Crystal; Case; Theory; Remark; Initial-state O 1s binding-energy shift (relative to its element's mean in the defect-free film) [eV]; Initial-state O 1s binding-energy shift (relative to the same atom without the defect) [eV]
amorphous In-Ga oxide (In:Ga = 3:1); "O atom (bonded to 3 In; 3.32 Å from the defect) at interstitial H (charge +1; as a hydroxyl; nearest metals In at 2.6 Å, In at 2.6 Å, In at 2.6 Å, In at 2.8 Å and In at 3.2 Å)"; r2SCAN meta-GGA; "not checked against measurements; a learned potential made the glass; includes a lasting rearrangement of the glass; without the cell's charged background, about 0.2 eV higher per unit of positive charge; with the core hole its sign may differ"; 0.12; 0.10
InGaZnO4 (amorphous, quench rate = 3 K/ps); "O atom (bonded to 1 In, 1 Ga and 1 Zn; 3.91 Å from the defect) at an O vacancy holding one H (charge -1; as H on metal; the missing O was bonded to 2 Ga and 2 Zn; nearest metals Ga at 1.6 Å, Zn at 1.7 Å, Zn at 2.0 Å, Ga at 2.5 Å and Zn at 3.4 Å)"; r2SCAN meta-GGA; "not checked against measurements; a learned potential made the glass; it may ionize in a larger cell; metals trap two of the electrons, and in HSE06 such forms are almost never as stable as charge +1; without the cell's charged background, about 0.2 eV higher per unit of positive charge; with the core hole its sign may differ"; -0.39; -0.14
amorphous In-Ga mixed oxide with a molar In-to-Ga ratio of 1:2; "O atom (bonded to 2 In and 1 Ga; 2.06 Å from the defect) at interstitial H (charge -1; as a hydroxyl; nearest metals Ga at 2.5 Å, Ga at 2.6 Å, In at 2.9 Å, In at 3.1 Å and Ga at 3.3 Å)"; r2SCAN meta-GGA; "not checked against measurements; a learned potential made the glass; it may ionize in a larger cell; metals trap two of the electrons, and in HSE06 such forms are almost never as stable as charge +1; without the cell's charged background, about 0.2 eV higher per unit of positive charge; with the core hole its sign may differ"; 0.14; 0.29
amorphous Ga-Zn mixed oxide with a molar Ga-to-Zn ratio of 1:5; "O atom (bonded to 1 Ga and 3 Zn; 3.90 Å from the defect) at interstitial H (charge -1; as a hydroxyl; nearest metals Zn at 2.5 Å, Zn at 2.5 Å, Zn at 2.6 Å, Zn at 2.6 Å and Zn at 2.9 Å)"; r2SCAN meta-GGA; "not checked against measurements; a learned potential made the glass; it may ionize in a larger cell; metals trap two of the electrons, and in HSE06 such forms are almost never as stable as charge +1; includes a lasting rearrangement of the glass; without the cell's charged background, about 0.2 eV higher per unit of positive charge; with the core hole its sign may differ"; 0.55; 0.17